| compound | symmetry | method | elastic stiffness constant C33 [GPa] | elastic stiffness constant C44 [GPa] | Poisson's ratio from the Hill-averaged bulk and shear moduli | aggregate compressional wave velocity VP [km/s] | polycrystalline transverse sound velocity [km/s] | elastic-constant Debye temperature TD [K] |
|---|---|---|---|---|---|---|---|---|
| tetragonal MoRu3Ge2 | P4/mmm | hybrid DFT (HSE06) | 430.4 | 70.42 | 0.337 | 6.135 | 3.041 | 425.1 |